Computed values

- thermal ALD of Mo on Mo(321) from MoO2Br2, then H2, doses: 10 Pa for 2 s then 100 Pa for 10 s, with 5 s purges: a mean-field microkinetic model on optB88-vdW//rev-vdW-DF2 (worse than guessing on published processes) (remark: this model missed its lab check; every site acts as a step edge in the model; saturation is unsure, as dense layers rebuild the surface; no growth of Mo, with solid MoO2 favoured; that may be false, as this functional puts deposition too far uphill) net areal density of Mo atoms added per cycle at 100 °C 0.00 atoms/nm², net areal density of Mo atoms added per cycle at 300 °C 0.00 atoms/nm², net areal density of Mo atoms added per cycle at 400 °C 0.0076 atoms/nm²